Computed values

CHGNet 0.3.0 (machine-learned potential) predicts that Ca3SnNb2O9 (P-3m1) (remark: without LO-TO splitting) has a highest-frequency Γ mode without LO–TO splitting of 855 cm⁻¹. DD-r²SCANH predicts that C8H6S2 (P21/c) (+1.5% uniaxial strain along [001]) has a calculated lowest direct band-gap energy E_dir of 4.856 eV. WC predicts that Si (Ia-3) (+3.6% uniaxial strain along [001]) has a calculated band gap of 0.0 eV. When unstrained Si (BC8, Ia-3) is measured, the band gap is 0.03 eV (direct). DFT (PBEsol) gives MgTiF6 (R-3) a calculated band gap of 4.7 eV. PBEsol+SOC gives NdCuPb (P6_3/mmc) (remark: not the ground state) a magnetic moment per atom of 1.1 μB per atom. DFT (r2SCAN) gives HfTi3Co2Au2 (Cm) a mean density of states in a window of roughly ±0.4 eV centred on EF of 0.754 states/eV per atom. MACE-MPA-0 (machine-learned potential) gives AuAg4CuSn4 (Pm) an atomic volume of 22 Å3/atom. evGW@r²SCAN predicts that chalcopyrite CuGaS2 (uniaxial strain ∥ [100]: +0.75%) has a calculated band gap of 2.1 eV. Experimentally, unstrained CuGaS2 (chalcopyrite, I-42d) has a band gap of 2.43 eV (300 K). GAM gives BaScP2O8 (P-3m1) an atomic volume of 15 Å3/atom. MACE-MPA-0 (machine-learned potential) predicts that MnCo7 (P-6m2) has a lowest zone-center optical phonon frequency (negative if imaginary) of 115.7 cm⁻¹. DFT (PBEsol) gives Ir2Ni (Cmcm) a lattice constant a of 3.691 Å, a cell parameter along the b axis of 11.31 Å, a cell length c of 3.722 Å, a ρ of 18.95 g/cc and a mean NN distance of 2.619 Å. MACE-MPA-0 (machine-learned potential) predicts that Ba2SrAl2SnSe9 (P-3m1) has a lowest zone-center optical phonon frequency (negative if imaginary) of -61.90 cm⁻¹. DFT (r2SCAN) gives Y3Sc3Al2N8 (R3m) (uniaxial strain ∥ [1-100]: -1.5%) a strain energy per atom of 2.419 meV/atom and a σ (uniaxial, tension positive) of -4.458 GPa. PBEsol+U+SOC predicts that MnSnCl6 (P312) (remark: not the ground state) has a calculated band gap of 1.2 eV. DFT (PBEsol) predicts that Bi2Si3O9 (P6_3/m) (uniaxial strain ∥ [1-100]: -1.2%) has an electron effective mass of 0.81 mₑ. DFT (r2SCAN) predicts that LaLuCu2O5 (Cm) has an atomic volume of 13 Å3/atom. PET-MAD-S 1.6 (machine-learned potential) gives RhAl2 (Fm-3m) a bulk modulus B of 118 GPa. DFT (PBEsol) predicts that Mg6Pt2Ag (P-3m1) has a lowest zone-center optical phonon frequency (negative if imaginary) of 40.00 cm⁻¹. DFT (PBEsol) predicts that Zr2HfCu3 (P4/mmm) has a lowest zone-center optical phonon frequency (negative if imaginary) of 70.56 cm⁻¹. hybrid DFT (HSE06) gives Pd2S (P63/mmc) a heat of formation of -0.2 eV/atom. hybrid DFT (HSE06) predicts that Rh4CoAl5 (P4/mmm) has a lowest zone-center optical phonon frequency (negative if imaginary) of 80.92 cm⁻¹. PBE0-1/3 predicts that Ag2MnSeO6 (R3) has a maximum local spin moment of 3.020 μB and a median photon energy of the optical transitions of 8.522 eV. HSE06+D3(BJ) predicts that CS2 (Cmce) (pressure: 4 GPa) has a calculated lowest direct band-gap energy E_dir of 3.034 eV, a modulus of rigidity (Hill average) of 9.11 GPa, an E_VRH of 24.54 GPa and a Poisson's ratio νH in the Hill approximation of 0.346. WC gives PtCoO2 delafossite (uniaxial [0001] strain of +3%, laterally clamped) a mean density of states in a window of roughly ±0.2 eV centred on EF of 0.275 states/eV per atom and an average electron speed at the Fermi level of 4.551 10⁵ m/s. r²SCAN-L predicts that P4Se2S3 (C2/c) (remark: doubtful: it includes the strain energy of another functional's geometry) has a heat of formation of 0.0 eV/atom. DFT (r2SCAN) gives La6InSe8 (Fm-3m) a bulk modulus B of 60 GPa. DFT (PBEsol) gives Mg2ZnAl (P4mm) (remark: without LO-TO splitting) a highest-frequency Γ mode without LO–TO splitting of 254 cm⁻¹. DFT (PBEsol) gives Mn2NbVO8 (P2/m) a magnetic moment per atom of 0.5 μB per atom. r²SCAN+D3(BJ) predicts that C2N2S (Pbca) has an electron effective mass of 1.61 mₑ. DFT (PBEsol) predicts that KZnN3O6 (R3) (remark: doubtful) has a harmonic mean of the directional hole effective masses of 1.542 mₑ. hybrid DFT (HSE06) predicts that CaLaAuSSe2 (Cmcm) (pressure: 2 GPa) has a calculated lowest direct band-gap energy E_dir of 1.954 eV. HSE06+D3(BJ) gives Zr2TiVS8 (P-3m1) (at 1 GPa) an atomic volume of 19 Å3/atom.